DFT results

baddeleyite-type hafnium dioxide, Si_Hf–Ti_Hf complex, charge +1, spin 1/2, about C1 symmetry, nucleus: O with 3 Hf at 2.04 to 2.14 Å, 4.8 Å from the atom with the most spin
functional: hybrid DFT (HSE06)
remark: a lower, rearranged state exists
atomic p spin population ρ_p (PAW sphere): 0.022 electrons